crystal & symmetry & case & functional & remark & ΔE$_{sub}$ [eV] \\
\hline
TaNO & C2/m, monoclinic & Pb substituting for Ta ($\mathrm{Pb_{Ta}}$) (next to 4 N and 2 O), substituted fraction x = 1/16 & PBEsol & - & 8.33 \\
CrMn$_{2}$Co & Fm$\bar{3}$m, cubic & Ni substituting for Co ($\mathrm{Ni_{Co}}$), substituted fraction x = 1/8 & MACE-MPA-0 (machine-learned potential) & - & -0.05 \\
ordered Sn$_{0.125}$Si$_{0.375}$Ge$_{0.5}$ & Fmm2, orthorhombic & Bi substituting for Sn ($\mathrm{Bi_{Sn}}$), substituted fraction x = 1/4 & HSE06 & - & 1.21 \\
Ni3Si & Pm-3m & Li substituting for Ni, 1 in 24 & r2SCAN-L & doubtful: it includes the strain energy of another functional's geometry & 0.19 \\
Al & I4/mmm & Sb substituting for Al, 1 in 36 & r2SCAN & - & 1.27 \\
MgO$_{2}$ & Pa$\bar{3}$, cubic & Al substituting for Mg ($\mathrm{Al_{Mg}}$), substituted fraction x = 1/16 & PBEsol & - & 1.07 \\
ordered Sn$_{0.25}$Ge$_{0.375}$Si$_{0.375}$ & Amm2, orthorhombic & Pb substituting for Sn ($\mathrm{Pb_{Sn}}$), substituted fraction x = 1/8 & optB88-vdW & doubtful: it includes the strain energy of another functional's geometry & 0.77 \\
Pb$_{2}$CoTeO$_{6}$ & C2/m, monoclinic & Cr substituting for Co ($\mathrm{Cr_{Co}}$), substituted fraction x = 1/4 & PBEsol & - & -2.26 \\